DFT results

## GaZr₅ (Cmmm)
HSE06 hybrid DFT results
remark: doubtful: the average over energy may be far from the value at the Fermi level itself, and can even change the other way
density of states within about 0.2 eV of the Fermi level: 0.857 states/eV per atom

## CdZn3S3Se (Pmm2)
r2SCAN meta-GGA results
formation energy: -0.90 eV/atom